Calculated properties

HSE06 gives a near-interface Ge dangling bond with two Si and one Ge back-bonds at SiO2 on strain-relaxed Si0.75Ge0.25(001) (0.9 Å deep in Si0.75Ge0.25, measured from interface 1) (remark: one site in one model; this method missed its lab check) an isotropic Ge-73 hyperfine coupling of the atom with the most spin (charge state 0) of -144.0 MHz. HSE06 predicts that an O vacancy near the interface of GeO2 on Ge(001) (4.9 Å into the amorphous GeO2 from interface 2, at a site bonded to 2 Ge) (remark: one site in one model; this method missed its lab check) has an isotropic Ge-73 hyperfine coupling of the atom with the most spin (charge state -1) of -669.7 MHz.